Simulation summary

| crystal | symmetry | system | experiment | functional | remark | result |
|---|---|---|---|---|---|---|
| monoclinic HfVO4 | P21, no. 4 | NSP calculation | - | DFT-HSE06 | doubtful: the k-points may have missed a band edge, or a crossing of bands | computed Eg^dir 0.477 eV |
| monoclinic Mg2CdZn3O6 | Cm, no. 8 | - | - | DFT-PBEsol | - | average volume per atom 12.5 Å3/atom |
| cubic Ba2CaOsO6 | Fm-3m, no. 225 | -1% (111) biaxial strain | - | DFT-PBEsol | not the ground state | net magnetic moment μ 0.17 μB per atom |
| monoclinic InGa4AlN6 | Cm, no. 8 | - | - | MS2 | doubtful: it includes the strain energy of another functional's geometry | heat of formation -0.49 eV/atom |
| tetragonal CaMgTe2Se8 | I-4, no. 82 | under 2 GPa pressure | - | DFT-PBEsol | - | relative change in volume ΔV/V0 -3.452 % |
| monoclinic Zn2SiGeN4 | Pc, no. 7 | - | - | MACE-MPA-0 (machine-learned potential) | - | GH 101.1 GPa; E_Hill 255.5 GPa; Poisson's ratio (Voigt–Reuss–Hill average) 0.264; longitudinal sound speed in the polycrystalline material 7.700 km s⁻¹; transverse acoustic velocity vT in polycrystalline form 4.362 km s⁻¹; θD from the mean sound velocity 644.8 K |
| monoclinic Ti2Nb2MoN5 | Cm, no. 8 | - | - | PET-OMAD-S (machine-learned potential) | - | compression modulus 282 GPa |
| rhombohedral dititanium nitride (Ti2N) | R-3m, no. 166 | - | - | DFT-PBEsol | - | average DOS within approximately ±0.2 eV of the Fermi level 0.785 states/eV per atom; mean Fermi velocity ⟨vF⟩ 3.100 10⁵ m/s |
| MoReS4 | - | ultrathin sheet, biaxial in-plane strain ε = -3% | - | r2SCAN+SOC | - | average DOS within approximately ±0.2 eV of the Fermi level 0.405 states/eV per atom |
| hexagonal Sb2CO | P-6m2, no. 187 | under 15 GPa pressure | - | LAK | - | average DOS within approximately ±0.2 eV of the Fermi level 0.308 states/eV per atom; mean Fermi velocity ⟨vF⟩ 6.362 10⁵ m/s |
| tetragonal PbSnO2S | I4mm, no. 107 | - | - | SevenNet-l3i5 (machine-learned potential) | - | heat of formation -0.87 eV/atom |
| monoclinic In7AlAs6Sb2 | Pm, no. 6 | - | - | PET-OMat-S (machine-learned potential) | - | minimum optical phonon frequency ω_min at the Γ point (imaginary modes negative) 28.55 cm-1 |
| Ta2O5 | Pmm2 | -0.8% uniaxial strain along [010] | unstrained Ta2O5 (phase not stated): density 8.2 g/cm³ (printed as specific gravity) | DFT-PBE | - | lattice parameter along the a axis 3.865 Å; unit-cell parameter b 7.357 Å; lattice parameter c 6.252 Å; density ρ 8.256 g cm⁻³; ⟨dNN⟩ 1.947 Å; shortest O nearest-neighbour distance 1.931 Å |
| orthorhombic Sn3Pb3Si2 | Pmm2, no. 25 | - | - | DFT-r2SCAN | - | average DOS within approximately ±0.2 eV of the Fermi level 0.161 states/eV per atom |
| tetragonal In2AsP | P-4m2, no. 115 | +1.2% (001) biaxial strain | - | GFN1-xTB (tight binding) | without LO-TO splitting | highest Γ-point phonon frequency 323 cm-1 |
| rhombohedral Hg4ZnSe5 | R3m, no. 160 | [0001] axis strained uniaxially by +1% | - | MACE-MPA-0 (machine-learned potential) | - | average volume per atom 29.6 Å3/atom |
| monoclinic Ca2GaVO6 | P21/c, no. 14 | - | - | CHGNet 0.3.0 (machine-learned potential) | - | compression modulus 149 GPa |
| LaLuAl2O6 | I-42m | - | - | DFT-PBE | without LO-TO splitting | highest Γ-point phonon frequency 742 cm-1 |
| In3AlN4 | Cm | +1.5% biaxial strain in the (001) plane | - | DFT-PBEsol | - | average volume per atom 14.4 Å3/atom |
| ZrSnSe4 | - | ultrathin sheet, biaxial in-plane strain ε = -1% | - | PET-OMat-S (machine-learned potential) | - | strain energy per atom 1.840 meV atom⁻¹; mean in-plane stress (σxx + σyy)/2 (negative in compression) -0.702 N/m |
| ScInN2 | P4/mmm | -0.5% uniaxial strain along [110] | - | r2SCAN0 | - | computed band gap Eg 2.61 eV |
| tetragonal ScGaP2O8 | P-4, no. 81 | - | - | DFT-PBE | doubtful | directionally averaged hole effective mass (harmonic mean) 5.715 m0 |
| paraelectric SnPS3 | - | - | - | MACE-MPA-0 (machine-learned potential) | - | heat of formation -0.36 eV/atom |
| rhombohedral GeSi6C7 | R3m, no. 160 | under 6 GPa pressure | - | r2SCAN+rVV10 | - | average DOS within approximately ±0.4 eV of the Fermi level 0.193 states/eV per atom |